1. InGaZnO4 in the amorphous state, O atom (bonded to 2 In and 1 Ga; 2.95 Å from the defect) at interstitial H (charge -1; as a hydroxyl; nearest metals Ga at 2.4 Å, Zn at 2.7 Å, In at 2.7 Å, Ga at 2.9 Å and Ga at 3.0 Å): LAK on r2SCAN geometries (remark: such values missed their lab check; a learned potential made the glass; metals trap two of the electrons, and in HSE06 such forms are almost never as stable as charge +1; includes a lasting rearrangement of the glass) ¹⁷O C_Q 4.45 MHz